Simulation summary

compound & case & method & result \\
\hline
fifth transition state in the aqueous cleavage of the Zr-O bond of Zr(OH)3-OSi(OH)3 (a cluster model of a silicate of Zr) by H2O2 (keeping its O-O bond) & 3 further explicit waters, etchant at 1 mol/L, a path on which the metal first binds the new group; at this point: Zr-O breaks & ωB97M-V/SMD//B3LYP-D4 & Zr-O Wiberg bond order (bond to the leaving group) 0.07; intrinsic atomic orbital charge on the central Zr 1.74 e; intrinsic atomic orbital charge on the leaving O -0.90 e \\
first intermediate along the pathway for aqueous Zr–O cleavage by HF in ZrO$_2$ modeled as the Zr(OH)$_3$-OZr(OH)$_3$ cluster & 4 further explicit waters, etchant at 1 mol/L, a path on which the metal first binds the new group; at this point: with the bond whole and a new group other than water on the metal & ωB97M-V/SMD//B3LYP-D4 & Zr-O Wiberg bond order (bond to the leaving group) 0.80; intrinsic atomic orbital charge on the central Zr 1.73 e; intrinsic atomic orbital charge on the leaving O -0.83 e; Zr-F Wiberg bond order (new bond) 0.66 \\
INT2 for Zr–O cleavage by H$_3$PO$_4$ in the ZrO$_2$ cluster model Zr(OH)$_3$-OZr(OH)$_3$ in aqueous solution & no further explicit waters, etchant at 1 mol/L, a path on which the metal first binds the new group; at this point: with the bond whole and a new group other than water on the metal & ωB97M-V/SMD//B3LYP-D4 & Zr-O Wiberg bond order (bond to the leaving group) 0.85; intrinsic atomic orbital charge on the central Zr 1.79 e; intrinsic atomic orbital charge on the leaving O -0.82 e \\
third activated complex of the reaction in which H$_3$PO$_4$ splits the zirconium–oxygen bond of Zr(OH)$_3$-OZr(OH)$_3$ (a cluster mimicking ZrO$_2$) in aqueous solution & 3 further explicit waters, etchant at 1 mol/L, a path on which the metal first binds the new group; at this point: Zr-O breaks & ωB97M-V/SMD//B3LYP-D4 & Zr-O Wiberg bond order (bond to the leaving group) 0.09; intrinsic atomic orbital charge on the central Zr 1.76 e; intrinsic atomic orbital charge on the leaving O -0.82 e \\